1. Li(NH3)BH4 (space group Pnma), H vacancy, site 4c at 0.26 0.25 0.95: HSE transition level above valence band (+1/0) 4.72 eV, transition level below conduction band (+1/0) 2.66 eV, transition level above valence band (0/-1) 5.70 eV, transition level below conduction band (0/-1) 1.68 eV
2. zircon (ZrSiO4), defect pair of a Si vacancy and an interstitial H atom: r²SCAN (remark: the host may rearrange around v_Si–H_i(0)) transition level above valence band (0/-3) 1.67 eV
3. Cd4Te2SeS (space group I-42m), Sm replacing Cd: r2SCAN+rVV10 with HSE06 band edges (remark: 4f levels left out) transition level above valence band (+1/0) 1.36 eV, transition level below conduction band (+1/0) 0.01 eV
4. rhombohedral double perovskite Ba2BiSbO6, Bi-on-Ba antisite: r2SCAN with HSE06 band edges (remark: further charges may be stable) transition level above valence band (+1/0) 1.96 eV, transition level below conduction band (+1/0) 0.91 eV
5. K2Na4Be2O5 (space group P42/mnm), Ba replacing K: r2SCAN with HSE06 band edges (remark: further charges may be stable) transition level above valence band (+1/0) 4.00 eV, transition level below conduction band (+1/0) 0.14 eV
6. Pb2B2O5 (space group P1), C replacing O, Wyck. 1a, frac. coords. 0.9 0.43 0.41: r2SCAN with HSE06 band edges (remark: further charges may be stable) transition level above valence band (0/-2) 2.48 eV, transition level below conduction band (0/-2) 1.28 eV
7. CsYCdSe3 (space group Cmcm), In replacing Cd: DD-RSH-CAM transition level above valence band (+1/-1) 2.97 eV, transition level below conduction band (+1/-1) 0.81 eV
8. alpha-Al2O3 (space group R-3c), C on Al's site next to Si on Al's site: HSE (remark: C_Al–Si_Al(-2) has rearranged away from the named sites; the host may rearrange around C_Al–Si_Al(-2); C_Al–Si_Al(-3) has rearranged away from the named sites; the host may rearrange around C_Al–Si_Al(-3)) transition level above valence band (-2/-3) 6.00 eV, transition level below conduction band (-2/-3) 2.11 eV